Computed values

At the r2SCAN level, Ag2BaIn6 [No. 123] shows an indium 5p occupation number per atom of 2.0 and a normalized first moment of the occupied In 5p projected density of states about E_F of -3.24 eV. According to r2SCAN, MgRh2Sn4 [No. 166] has a rhodium 4d occupation number per atom of 8.6, a normalized first moment of the occupied Rh 4d projected density of states about E_F of -2.62 eV, a tin 5s occupation number per atom of 1.4, a normalized first moment of the occupied Sn 5s projected density of states about E_F of -7.55 eV, a tin 5p occupation number per atom of 2.7 and a normalized first moment of the occupied Sn 5p projected density of states about E_F of -3.14 eV. According to r2SCAN, Ta4Au2CN [P-3m1] has a tantalum 5d occupation number per atom of 3.7, a normalized first moment of the occupied Ta 5d projected density of states about E_F of -3.37 eV, a gold 5d occupation number per atom of 9.5, a normalized first moment of the occupied Au 5d projected density of states about E_F of -4.99 eV, a carbon 2p occupation number per atom of 3.3 and a normalized first moment of the occupied C 2p projected density of states about E_F of -5.14 eV. At the r2SCAN+rVV10 level, C15H6CuN7S [Pmn21] shows a hydrogen 1s occupation number per atom of 0.6, a centroid of the occupied H 1s PDOS (E_VBM = 0) of -7.40 eV, a sulfur 3p occupation number per atom of 4.4 and a centroid of the occupied S 3p PDOS (E_VBM = 0) of -3.30 eV. According to r2SCAN+U, F7K3W [No. 8] has a potassium 3p occupation number per atom of 6.0, a centroid of the occupied K 3p PDOS (E_VBM = 0) of -12.67 eV, a tungsten 5d occupation number per atom of 3.3, a centroid of the occupied W 5d PDOS (E_VBM = 0) of -3.79 eV, a fluorine 2p occupation number per atom of 5.6 and a centroid of the occupied F 2p PDOS (E_VBM = 0) of -4.55 eV. According to r2SCAN+U, YBiCr2O8 [F222] has an yttrium 4d occupation number per atom of 1.1, a centroid of the occupied Y 4d PDOS (E_VBM = 0) of -4.82 eV, a bismuth 6s occupation number per atom of 1.8, a centroid of the occupied Bi 6s PDOS (E_VBM = 0) of -9.18 eV, a bismuth 6p occupation number per atom of 1.1 and a centroid of the occupied Bi 6p PDOS (E_VBM = 0) of -5.87 eV. According to r2SCAN, InNZr3 [No. 12] has a zirconium 4d occupation number per atom of 2.8, a normalized first moment of the occupied Zr 4d projected density of states about E_F of -1.84 eV, an indium 5s occupation number per atom of 1.1, a normalized first moment of the occupied In 5s projected density of states about E_F of -5.65 eV, an indium 5p occupation number per atom of 2.3 and a normalized first moment of the occupied In 5p projected density of states about E_F of -2.52 eV. At the r2SCAN+rVV10 level, F6RhTl [No. 12] shows a fluorine 2p occupation number per atom of 5.5 and a centroid of the occupied F 2p PDOS (E_VBM = 0) of -4.27 eV.